First-principles data

Q: What does revPBE give for the (111) surface of L12 Fe3Pt in Pm-3m (6.4 Å film)?
A: The vacuum work function is 4.6 eV.

Task: estimate the PBEsol result for a (100)-oriented surface of nickel palladium germanide NiPdGe2 in Pmn21 (5.3 Å thick film).
Answer: vacuum work function 4.4 eV

Task: estimate the r2SCAN result for intermetallic MoRu(11-20) surface in P-6m2 (4.1 Å thick film).
Answer: vacuum work function 4.0 eV

Task: estimate the r2SCAN result for a (11-20)-oriented surface of titanium niobium molybdenum nitride TiNb2MoN4 in P-6m2 (5.8 Å thick film).
Answer: vacuum work function 3.6 eV

Task: estimate the PBEsol result for C2NbSi(11-20) surface in R3m (9.6 Å thick film).
Answer: vacuum work function 4.0 eV

Task: estimate the PBEsol result for a (100) film of W2Ga5 (about 14 Å thick, with Ge for the outermost Ga).
Answer: vacuum work function 4.6 eV

Task: estimate the PBEsol result for intermetallic Ni3Sn4(001) surface in C2/m (5.0 Å thick film).
Answer: vacuum work function 4.4 eV

Q: What does r²SCAN+SOC give for the (100) surface of Mo3Ag2 in C2/m (13.6 Å film)?
A: The vacuum work function is 4.0 eV.

Task: estimate the vdW-DF-cx result for a sheet of MoReS2Se2 in Cm (2 layers) (remark: doubtful).
Answer: vacuum work function 4.6 eV

Task: estimate the r2SCAN result for α-OTi(100) surface in C2/m (5.3 Å thick film).
Answer: vacuum work function 2.7 eV
Measurements on OTi (phase not stated) find a work function of 4.7 eV (photoemission spectroscopy).

Task: estimate the vdW-DF-cx result for a (010)-oriented surface of platinum palladium silicide PtPdSi2 in Pmc21 (12.1 Å thick film).
Answer: vacuum work function 4.8 eV

Q: What does LDA give for MoSi2-type CuHf2(110) surface in I4/mmm (4.4 Å thick film)?
A: The vacuum work function is 4.2 eV.